DFT results

1. YNiRuIrPdZn (space group Pm): r2SCAN meta-GGA D_calc 10.43 g/cm^3, ΔE vs. competing phases 214 meV per atom, crystal binding energy relative to isolated atoms 4.96 eV atom⁻¹, DOS at the Fermi level 0.63 per eV per atom
2. Ba2PtO2 (space group I4/mmm): r2SCAN meta-GGA D_calc 8.20 g/cm^3, crystal binding energy relative to isolated atoms 5.27 eV atom⁻¹
3. Be2B (space group I4/mcm): r2SCAN meta-GGA D_calc 2.23 g/cm^3, ΔE vs. competing phases 236 meV per atom, crystal binding energy relative to isolated atoms 4.41 eV atom⁻¹, DOS at the Fermi level 0.14 per eV per atom [measured: Be2B (cubic, Fm-3m): density 1.89 g/cm³]
4. Mn₂FeAl₈ (space group Cmcm), without spin polarization: r2SCAN meta-GGA D_calc 4.18 g/cm^3, crystal binding energy relative to isolated atoms 3.76 eV atom⁻¹, DOS at the Fermi level 0.634 per eV per atom